Calculated properties

PW91 run on MgY6Ag [P-6m2] finished: electronic DOS in a window of about ±0.2 eV centered on the Fermi energy = 1.459 states/eV per atom
r2SCAN+rVV10 run on Tl₃Mg₂As₃ [P4mm] (remark: doubtful) finished: electronic DOS in a window of about ±0.2 eV centered on the Fermi energy = 0.337 states/eV per atom